DFT results

1. MnRhCd2 (Fm-3m), at 3 GPa: r²SCAN magnetic moment per atom 1.01 μB/atom
2. CoAgCuAl (I-4m2), +2% biaxial strain in the (001) plane: r2SCAN+rVV10 magnetic moment per atom 0.00 μB/atom